[vdW-DF2] AuTlSb in Pna2₁, #33, lead dopant on a thallium site (site 2 of 2), 1 in 8: ΔE_sub = 0.3 eV
[SOGGA] chalcopyrite CuGaSe₂ in I4̄2d, #122, molybdenum dopant on a gallium site, 1 in 8 (remark: doubtful: it includes the strain energy of another functional's geometry): ΔE_sub = 2.7 eV
[MACE-MPA-0 (machine-learned potential)] ordered CdSe₀.₇₅Te₀.₂₅ in Pm, #6, chlorine dopant on a selenium site (site 3 of 3), 1 in 12: ΔE_sub = -0.1 eV
[rev-vdW-DF2] SrAuP in P6̄m2, #187, barium dopant on a strontium site (site 1 of 2), 1 in 12 (remark: doubtful: it includes the strain energy of another functional's geometry): ΔE_sub = 0.1 eV
[MACE-MPA-0 (machine-learned potential)] IrPtCuAl in F-43m, Pd substituting for Pt, 1 in 8: ΔE_sub = 0.1 eV
[r2SCAN+D3(BJ)] S in P3₂, #145, substitutional platinum (site 1 of 2), 1 in 27: ΔE_sub = 0.8 eV
[PBEsol] MgHg₃ZnTe₅ in Cm, #8, selenium dopant on a tellurium site (site 3 of 5), 1 in 15 (remark: doubtful: it relaxed to a cell whose proportions differ from the given one's by over 8%): ΔE_sub = -0.1 eV
[PBEsol] CaYAgS₃ in C2/m, #12, chlorine dopant on a sulfur site (next to 4 Ag and 2 Y), 1 in 18 (remark: doubtful: it relaxed to a cell whose proportions differ from the given one's by over 8%): ΔE_sub = 0.3 eV
[r²SCAN] Ta₄Al₅ in I4/mmm, #139, zinc dopant on an aluminum site (next to 8 Al and 4 Ta), 1 in 15: ΔE_sub = 0.1 eV
[r²SCAN] WMoRuNi in Pmm2, Ti substituting for Mo, 1 in 8: ΔE_sub = -0.8 eV
[r2SCAN+rVV10] Mo₃VSe₈ in P6̄m2, #187, chromium dopant on a molybdenum site (site 2 of 2), 1 in 9 (remark: doubtful): ΔE_sub = 1.0 eV
[PET-MAD-S 1.6 (machine-learned potential)] Pd2BiO4 in P-1, Pt substituting for Pd (site 3 of 4), 1 in 8: ΔE_sub = 0.0 eV
[HSE06] La₂AgSi₃ in Fmmm, #69, yttrium dopant on a lanthanum site (next to 4 Ag and 8 Si), 1 in 8: ΔE_sub = 0.3 eV
[PET-OMat-S (machine-learned potential)] HfCo2 in Fd-3m, Ni substituting for Co, 1 in 16: ΔE_sub = -0.1 eV
[r2SCAN+D3(BJ)-ATM+SOC] KNa₂Au₃P₂ in R3̄m, #166, arsenic dopant on a phosphorus site, 1 in 16: ΔE_sub = 0.0 eV
[MS1] SrLa₂ZrO₆ in R3, #146, titanium dopant on a zirconium site, 1 in 4 (remark: doubtful: it includes the strain energy of another functional's geometry): ΔE_sub = 1.2 eV
[PBEsol] K₂CaHfSe₄ in P2/m, #10, antimony dopant on a calcium site, 1 in 4: ΔE_sub = 3.9 eV
[r2SCAN+D3(BJ)] clinopyroxene MgGeO₃, boron dopant on a germanium site, 1 in 8: ΔE_sub = 0.7 eV
[r2SCAN+D3(BJ)-ATM+SOC] Cd3Hg4STe6 in P1, In substituting for Hg (site 2 of 4), 1 in 8 (remark: doubtful: it includes the strain energy of another functional's geometry): ΔE_sub = 0.1 eV
[vdW-DF2] InN in F4̄3m, #216, selenium dopant on a nitrogen site, 1 in 16 (remark: doubtful): ΔE_sub = -0.3 eV
[PBEsol] Ti₄Co₇Ge₆ in Im3̄m, #229, bismuth dopant on a germanium site, 1 in 12: ΔE_sub = 2.5 eV
[vdW-DF-cx] AlB2-type YB2 in P6/mmm, Re substituting for Y, 1 in 18 (remark: doubtful: it includes the strain energy of another functional's geometry): ΔE_sub = 1.0 eV
[BEEF-vdW] Fe₃O₄ in Amm2, #38, lead dopant on an iron site (site 2 of 2), 1 in 18 (remark: doubtful: it includes the strain energy of another functional's geometry): ΔE_sub = 2.0 eV
[r2SCAN+D3(BJ)-ATM] Mg3Nb6O11 in P-3m1, Be substituting for Mg (4-fold site), 1 in 9: ΔE_sub = 1.4 eV